First-principles data

Compound & Symmetry & Functional & Remark & Result \\
\hline
Zn2WMoN4 & P-6m2 & r2SCAN meta-GGA & signs depend on the cell's orientation & piezoelectric constant d22 0.9 pC/N \\
tetragonal Ga4 Ge1 Sb2 Te1 & I$\bar{4}$2m & r2SCAN+rVV10 and r2SCAN & signs depend on the cell's orientation & piezoelectric constant d14 6.5 pC/N; piezoelectric constant d36 7.0 pC/N \\
triclinic La1 N3 V1 & P1 & r2SCAN meta-GGA & signs depend on the cell's orientation & piezoelectric constant d21 -2.9 pC/N; piezoelectric constant d22 17.6 pC/N; piezoelectric constant d23 0.9 pC/N; piezoelectric constant d24 -24.2 pC/N; piezoelectric constant d25 -4.8 pC/N; piezoelectric constant d26 -9.1 pC/N \\